Q: What does r2SCAN+rVV10 give for the ligand transfer O* + BF3 → O-BF2* + F*, which hands F to a top Al atom (originally bonded to 3 O) on clean (0001)-oriented α-Al₂O₃ slab (1.37 nm² cell) (remark: other bonds change too)?
A: The new F–Al bond length in the product is 1.65 angstrom and the new B–O bond length in the product is 1.45 angstrom.

Task: estimate the rev-vdW-DF2 result for the band of the skeletal bend at N bonded to two C and Si (mixed with the motion of the slab's own bonds; one mode per cell) at the reacting site after the step Si-H* + Hf(NEtMe)4 → Si-NEtMe* + HfH(NEtMe)3 on H-terminated Si(100)-(2×1) (one H per dimer atom) (1.2 nm² cell) (remark: not checked against measurements; the product may have lower forms; less sure, as it couples to atoms that were held).
Answer: IR intensity per cell with the field normal to the surface 0.6 km/mol

Task: estimate the r2SCAN+rVV10 result for La/W co-substituted Hf₀.₅Zr₀.₅O₂ (monoclinic, P21/c) with cation fractions of 6.25% and 3.12%, respectively (stress-free, one quasi-random Zr15Hf14La2WO64 cell).
Answer: β angle 98.8 degrees and cell volume normalised by the number of cation sites 35.31 Å3

Task: estimate the transition-state theory on HSE06-D3(BJ)//r2SCAN+rVV10 with a ωB97M-V cluster correction result for the etch step H2O2(g) → H2O (near the surface, with no covalent bond to it) + O (on the site's neighbour Si and a further Ge), with the surface's Si-Ge parted (the first reaction of H2O2 near the Si-Si back bond of (*Ge)(*GeH)(*Si)SiH) on (2×1)-reconstructed Si₀.₅Ge₀.₅(100) surface with each dimer atom terminated by one hydrogen atom (near the site: one Si that starts bonded to Si at 2.36, Si at 2.36, Si at 2.39 and Ge at 2.41 Å, 1.22 nm² cell) (remark: r2SCAN+rVV10 missed its lab check on barriers; another bond may react more easily; one random arrangement of the alloy).
Answer: log₁₀[r(1 Torr, 25 °C)/s⁻¹] for reaction from the gas phase (r per free site) -14.9, log₁₀[r(1 Torr, 250 °C)/s⁻¹] for reaction from the gas phase (r per free site) -7.3, log₁₀[r(1 Torr, 600 °C)/s⁻¹] for reaction from the gas phase (r per free site) -3.0, log base 10 of the per-second reaction rate constant of the adsorbed species at 25 °C -9.1, log base 10 of the per-second reaction rate constant of the adsorbed species at 250 °C 0.2 and log base 10 of the per-second reaction rate constant of the adsorbed species at 600 °C 5.2

Q: What does transition-state theory on HSE06-D3(BJ)//r2SCAN+rVV10 with a CCSD(T) cluster correction give for the reaction N-H* + N-Si(NH2)3* → (N)2Si(NH2)2* + NH3 (condensation; following N-H* + SiCl4 → N-SiCl3* + HCl and then N-SiCl3* + NH3 → N-SiCl2(NH2)* + HCl and then N-SiCl2(NH2)* + NH3 → N-SiCl(NH2)2* + HCl and then N-SiCl(NH2)2* + NH3 → N-Si(NH2)3* + HCl; the grafted Si is bonded to one NH of the surface) on (0001) face of β-Si₃N₄ bearing 6.0 NH₂ and 6.0 NH per 100 Å² (1.50 nm² cell) (remark: not checked against measurements; a higher saddle may lie on the way)?
A: The lg(k/s⁻¹) for passage through the transition state at 100 °C is -17.6, the lg(k/s⁻¹) for passage through the transition state at 200 °C is -11.4, the lg(k/s⁻¹) for passage through the transition state at 300 °C is -7.4 and the lg(k/s⁻¹) for passage through the transition state at 400 °C is -4.6.

Task: estimate the HSE result for technetium incorporated on the zirconium sublattice in monoclinic zirconium(IV) oxide in P2₁/c, monoclinic (charge +2, spin 1/2, about C1 symmetry, nucleus: O with 1 Tc at 1.98 Å and 2 Zr at 2.12 to 2.13 Å, 1.98 Å from the atom with the most spin).
Answer: ¹⁷O principal hyperfine coupling constant (smallest in magnitude) 1.77 MHz, principal component of A(¹⁷O) with the second-largest magnitude 6.94 MHz, principal component of A(¹⁷O) with the largest absolute value -9.39 MHz and core spin-polarisation contribution to A_iso(¹⁷O) 0.41 MHz

Q: What does r2SCAN+rVV10 give for a surface In atom (bonded to 4 O; 4.3 Å below the adsorbate-free surface's top heavy atom) beside the adsorbed product of the step O-H* + O-AlMe(OiPr)* → (O)2Al(OiPr)* + CH4 (earlier: AlMe2(OiPr) monomer binds at O-H and loses Me as CH4) on amorphous InGaZnO₄ with a surface OH density of 6.9 nm⁻² (coverage 0.86 per nm²) (remark: one small patch, and a learned potential made the glass; the surface is metastable, as it has a lower form; the product may have lower forms)?
A: The shortest In-O bond distance is 2.02 angstrom and the largest bonded In–O distance is 2.12 angstrom.

Q: What does HISS give for an indium–oxygen divacancy in bixbyite diindium trioxide in Ia-3, cubic (on the In site with 6 O neighbours at a mean 2.19 Å, net spin 1 μB at charge 0 and 0 μB at charge -1) (remark: one charge is never the lowest (negative U); the host also self-traps holes; such values missed their lab check)?
A: The vertical emission energy for radiative hole capture at charge state -1 is 0.66 eV and the vertical photoionization energy for hole emission from charge state 0 is 3.28 eV.

Q: What does r²SCAN give for an H atom (neighbours Zn at 1.77 Å (which has 3 O), Zn at 1.95 Å (3 O), In at 1.97 Å (5 O); nearest O at 2.88 and 2.92 Å) at an O vacancy holding one H (charge +1; as H on metal; the missing O was bonded to 1 In and 2 Zn; nearest metals Zn at 1.8 Å, Zn at 1.9 Å, In at 2.0 Å, In at 3.2 Å and In at 3.7 Å) in amorphous In-Zn oxide (In:Zn = 5:1) (remark: such values missed their lab check, which had only other elements; a learned potential made the glass)?
A: The ²H quadrupole coupling constant C_Q is -0.039 MHz and the asymmetry parameter of the nuclear quadrupole interaction is 0.53.

Task: estimate the G0W0@ωB97X-D3(BJ)//ωB97X-D3(BJ) result for gaseous GeH3(OiPr) (name: isopropoxygermane).
Answer: ionisation energy of occupied level 1, counted from the highest, degenerate levels grouped 10.2 eV, ionisation energy of occupied level 2, counted from the highest, degenerate levels grouped 10.9 eV, ionisation energy of occupied level 3, counted from the highest, degenerate levels grouped 12.2 eV, ionisation energy of occupied level 4, counted from the highest, degenerate levels grouped 12.5 eV, ionisation energy of occupied level 5, counted from the highest, degenerate levels grouped 12.9 eV and ionisation energy of occupied level 6, counted from the highest, degenerate levels grouped 13.5 eV

Task: estimate the RPBE result for Al grain-boundary diffusion in fcc Ir along the Σ5 (210)[001] symmetric tilt boundary (remark: the same calculation in r2SCAN missed its lab check).
Answer: Q along [001] (formation + migration) 2.35 eV, Q along [1-20] (formation + migration) 2.94 eV, activation energy in the easiest direction minus the bulk value -1.50 eV and activation energy of the triple product sδD_gb minus that of bulk diffusion (easiest direction) -1.89 eV

Q: What does r2SCAN+rVV10//rev-vdW-DF2 give for Ni(tmeda)Cl₂* + AlH₂* → Ni(tmeda)Cl* + AlH₂Cl* on the Al-terminated Ni₂Al₃(10-11) surface (tmeda: tetramethylethylenediamine) (remark: this method puts whole depositions too far uphill)?
A: The reaction energy E_rxn, non-interacting separate adsorbates is -0.45 eV.

Q: What does HSE give for a Si vacancy with added H near the interface of SiO2 on Si0.75Ge0.25(001) strained to Si (3.5 Å into the Si0.75Ge0.25 from interface 1) (remark: one site in one model; the defect moves or rebonds away from this site; this method missed its lab check)?
A: The a_iso (29Si, atom with the most spin, q = 0) is -223.5 MHz.

Task: estimate the one-shot HSE06 on r2SCAN+rVV10 orbitals and geometries result for a substrate-free ZrO₂ film 6 cation layers thick, cut parallel to the (001) plane of the monoclinic P21/c crystal (2×1 cell, bare, doped with 2 Gd for Zr and 1 O vacancy per 54 Å² cell, dopants in the second cation layer) (remark: the same calculation in r2SCAN+rVV10 missed its lab check; includes a lasting rearrangement of the host; includes the doped film's leaving its phase with the dopants in the middle).
Answer: segregation energy referenced to dopants in the middle of the film (negative when segregation is favored) -0.340 eV per Gd

Q: What does optB86b-vdW on r2SCAN geometries give for vacancy-mediated migration of rhodium in molybdenum monophosphide in P-6m2, hexagonal (on P's site, paired with a vacancy of P) (remark: not checked against measurements; the host rearranges differently round the pair and the lone vacancy)?
A: The solute–vacancy binding energy (positive = attractive) is 0.38 eV.

Q: What does LAK with a full core hole on r2SCAN geometries give for an O atom (of a hydroxyl; neighbours Zn at 2.03 Å (which has 4 O), Zn at 2.12 Å (4 O), Zn at 2.13 Å (4 O); H at 0.972 Å; 0.97 Å from the defect) at interstitial H (charge +1; as a hydroxyl; nearest metals Zn at 2.5 Å, Zn at 2.5 Å, Zn at 2.5 Å, Zn at 2.9 Å and Ga at 2.9 Å) in amorphous GaZnO_x (Ga/Zn = 1/2) (remark: such values missed their lab check; a learned potential made the glass)?
A: The O K-edge absorption onset shift relative to the same atom without the defect is 1.94 eV and the change in oxygen K-edge X-ray absorption centroid energy from that of the same atom without the defect is 0.84 eV.